Computed values

Q: What does r2SCAN+rVV10 give for ordered CdTe0.5S0.5 (#160)?
A: The highest phonon frequency is 288 cm-1, the highest longitudinal phonon frequency at gamma is 288 cm-1, the mean phonon frequency is 133 cm-1, the Debye temperature of the mean phonon frequency is 255 K, the widest phonon gap is 38 cm-1 and the zero point energy is 24.7 meV/atom.